Simulation summary

Q: What does PBE give for PdNi3In2 [P-6m2]?
A: The energy of formation is -0.07 eV/atom.

Task: estimate the PBE result for Mg6ZnS7 [R-3m].
Answer: energy of formation -1.30 eV/atom